Simulation summary

SCAN run on Cu2OS [P21/m] (remark: doubtful: it includes the strain energy of another functional's geometry) finished: formation energy = -0.4 eV/atom